Calculated properties

crystal  symmetry  system  functional  remark  result
HfGe8Si7  F-43m  -  r2SCAN  -  cell volume per atom 22.3 Å³/atom
SrSnNb₄O₁₂  P1̄, No. 2  -  HSE06  -  calculated Eg^dir 2.95 eV; calculated Eg^SOC 2.90 eV
(0001)-oriented Nb₂S₃ surface  P3̄1m, No. 162  -  r2SCAN  -  E_surf 0.05 J/m²
Sc3AsS3  I4132  -  r2SCAN+rVV10  -  shear modulus μ 47 GPa; Young's modulus E 116 GPa
Pd5Pb  C2/m  -  r2SCAN  -  cell volume per atom 16.3 Å³/atom
(100)-oriented Li₂MgB₄C₄ surface  P2₁/m, No. 11  -  r2SCAN+rVV10  -  electron affinity Eea calculated with a semilocal XC functional 1.12 eV; ionisation energy I at the semilocal level 1.95 eV
CaAgSF  Ibam, No. 72  -  r2SCAN+rVV10  -  cell volume per atom 17.0 Å³/atom
HfAuIn  F-43m  (331) surface  PBEsol  may be polar  E_surf 1.68 J/m²
GeAs  P6₃/m, No. 176  In replacing Ge (In_{Ge})  r2SCAN, against HSE06's band edges  -  In acceptor binding energy measured from the VBM 0.46 eV; depth of the deepest CTL from the closest band edge 0.46 eV
Zn₈Be₂₄PdTe₃₁  R3m, No. 160  -  r2SCAN  -  formation energy -0.44 eV atom⁻¹
Ni3Al4O9  C2/m  -  HSE06  -  calculated Eg^dir 4.85 eV
LiRe2Al  P4mm  -  PBEsol  -  formation energy -0.06 eV atom⁻¹
TlAlF₆  R3̄, No. 148  -  HSE06  -  calculated Eg^dir 5.61 eV
GaHfSe3  R-3  -  r2SCAN+rVV10  -  calculated Eg^dir 1.13 eV
Lu₂ZrO₅  Cmcm, No. 63  -  r2SCAN  -  formation energy -3.79 eV atom⁻¹
FeCo₂Rh₉  P3̄m1, No. 164  interstitial H (Hᵢ)  r2SCAN  -  binding energy of a single interstitial H atom -0.13 eV; relaxation volume of one H interstitial 2.6 Å³; ΔM_tot of the cell on adding one H atom -0.46 Bohr magnetons; total moment difference M_tot(host) − M_tot(host + one H atom) 0.46 Bohr magnetons